DFT results

- BrSbSr2 (space group #166), (11-20) face, 11.9 Å film: HSE12 conduction band minimum below the vacuum level 2.63 eV
- IrMo3Pt2 (space group #10), (001) face, 13.3 Å film: r²SCAN workfunction 5.07 eV
- CoN3Ra (space group #12), (010) face, 8.9 Å film: HISS conduction band minimum below the vacuum level 2.16 eV
- HfPt2SSe5 (space group #156): r2SCAN+D3(BJ) computed largest spacing between adjacent energy levels near the Fermi level 0.360 eV, computed energy gap between occupied and unoccupied states 0.360 eV